Task: estimate the r2SCAN+U result for BaMnTc2O6 [R3].
Answer: density 6.56 g/cm³ and energy above competing phases 101 meV/atom

Q: What does DFT-r2SCAN give for NpCoGe2 [Cmcm, No. 63]?
A: The volume is 17.8 Å³ per atom.

Task: estimate the a learned potential (on structures that it relaxed and DFT didn't) result for MgZrF6 (magnesium hexafluorozirconate) [Fm-3m, No. 225] (ion: Mg, by: vacancy, directions: 1).
Answer: migration barrier for Mg by vacancies along the easiest path, by a learned potential 2.05 eV

Q: What does DFT-r2SCAN give for ordered Na0.5Li0.5N3 [P-1, No. 2]?
A: The net magnetic moment is 0.00 μB per atom.

Task: estimate the DFT-PBE result for ScPt2Sn [Fm-3m, No. 225].
Answer: computed band gap 0.00 eV

Q: What does DFT-r2SCAN give for MnSe2 (manganese diselenide) [Pnnm, No. 58]?
A: The net magnetic moment is 0.00 μB per atom.
Experiment gives MnSe2 (P-3m1) a saturation moment per atom of 1.3 μB (monolayer, film, approximate, MBE-grown on GaSe-seeded GaAs).

Q: What does rev-vdW-DF2 give for SrGa2Se4 (strontium selenogallate) [I-4, No. 82]?
A: The computed least direct gap is 1.87 eV.

Q: What does r2SCAN0 give for Na2ZrF6 (disodium hexafluorozirconate) [P312, No. 149]?
A: The computed least direct gap is 10.52 eV, the density is 3.21 g/cm³ and the energy above competing phases is 54 meV/atom.